First-principles data

With MACE-MPA-0 (machine-learned potential), we obtain for Hf3TiCN3 in Pm-3m a volume of 11 Å³/atom.